First-principles data

formula  symmetry  system  method  remark  result  lab value
PdPt7  Fm-3m, No. 225  -  r2SCAN  -  average volume per atom 15.2 A^3/atom  -
MnHf3S8  R-3m, No. 166  -  r²SCAN+rVV10  -  magnetic moment 0.00 μ_B/atom  -
Ba4Nb2WO12  R3m  -  HSE06  -  minimum vertical separation between the two lowest conduction bands near the CBM (HSE06, up to 5 eV) 0.12 eV  -
AgCd2AlTe4  I-42m, No. 121  chromium incorporated on the aluminum sublattice (Cr_Al)  r²SCAN+rVV10, against HSE06's band edges  -  donor transition level below the conduction band minimum 1.43 eV; acceptor charge transition level referenced to the VBM 0.99 eV; ionisation energy of the defect's deepest level with respect to the closer band edge 0.84 eV  -
Ti2Al3C4(0001) surface  P63/mmc, No. 194  -  r2SCAN  on the Al side of (0001), next to Al, C and Ti  adsorption energy ΔE_ads of N2 dissociated into neighboring fragments, calculated with r2SCAN 0.21 eV  -
Cd2SnO4  R-3, No. 148  -  r2SCAN  -  formation energy -1.40 eV atom⁻¹  -
Nb3Al2(210) surface  P4/mbm, No. 127  -  r2SCAN  -  workfunction 4.11 eV  -
Fe2Co5Ge  Pbam  -  r2SCAN  -  shear elastic modulus 71 GPa; Young's modulus 188 GPa  -
HfTiRe  Imma, No. 74  -  r2SCAN  -  average volume per atom 17.6 A^3/atom  -
24R-SiC  -  nickel incorporated on the silicon sublattice (Ni_Si)  r²SCAN, against HSE06's band edges  -  donor transition level below the conduction band minimum 1.81 eV; acceptor charge transition level referenced to the VBM 1.29 eV; ionisation energy of the defect's deepest level with respect to the closer band edge 1.29 eV; defect emission peak energy 1.04 eV; classical carrier capture barrier ΔEb 0.97 eV  -
orthorhombic Y2Mo3O12  Pbcn, No. 60  molybdenum-on-yttrium antisite defect (Mo_Y)  the study of a defect in HSE06 (in r²SCAN's lattice)  -  donor level below the CBM (HSE06) 2.40 eV; defect acceptor ionization energy EA − EV calculated with HSE06 5.53 eV; HSE06-calculated depth ΔE of the deepest defect level from the closer of Ec and Ev 2.40 eV  -
MgZn2P2  P-3m1, No. 164  -  r2SCAN  -  crystallographic density Dx 4.17 g cm⁻³; signed distance to the hull of all other phases (positive above) -28 meV/atom; cohesive energy 2.77 eV atom⁻¹  -
BiSc6Te3  P21/m, No. 11  -  r2SCAN  -  magnetic moment 0.00 μ_B/atom  -
BiAl(BO3)2  R-3, No. 148  -  DD-r²SCANH with spin-orbit coupling  -  theoretical energy gap 5.54 eV  -
GaSb-I(110) surface  -  -  LDA  -  valence band maximum below the vacuum level 4.64 eV  ionisation energy = 4.76 eV (single crystal, (110) face, photoelectric threshold)
Sr3Ga3N5  P-1  -  r2SCAN  -  crystallographic density Dx 5.33 g cm⁻³; signed distance to the hull of all other phases (positive above) -2 meV/atom; cohesive energy 4.19 eV atom⁻¹  density = 5.322 g/cm³ (triclinic, calculated from X-ray cell)